{"formula": "BaMg(CO3)2", "sg": "R-3c", "xc": "r2SCAN", "quadrupole coupling size (O) [MHz]": 7.57, "highest NQR line (O) [MHz]": 2.00}